DFT results

Si: silicon with 2 C, 1 N and 1 H added, and 1 Si removed, structure d12921
functional: r2SCAN meta-GGA
net change in energy since the start: -0.69 eV

HfO2: monoclinic HfO2 with 2 Ta added, and 2 Hf and 1 O removed, in charge state +2, structure a852cc
functional: r2SCAN meta-GGA
net change in energy since the start: -0.58 eV

SiC: 4H-SiC with 3 O added and 1 C removed, in charge state +2, structure 507dce
functional: r2SCAN meta-GGA
net change in energy since the start: -2.75 eV

Al2O3: the α-Al2O3(0001) surface with 2 F and 2 H added, structure 4f9a94
functional: r2SCAN meta-GGA
net change in energy since the start: -0.46 eV

GaN: GaN with 1 C, 1 Ga and 1 O added, and 2 N removed, in charge state +1, structure a891b7
functional: r2SCAN meta-GGA
net change in energy since the start: -0.98 eV

SiO2: α-quartz with 2 N and 1 O added, structure d787f5
functional: PBEsol
net change in energy since the start: -8.10 eV